LaMgNiSi2 [I-4m2, no. 119] / r2SCAN meta-GGA / formation enthalpy: -0.59 eV atom⁻¹
Sc8TiGa2 [C2/m] / r2SCAN meta-GGA / formation enthalpy: -0.21 eV atom⁻¹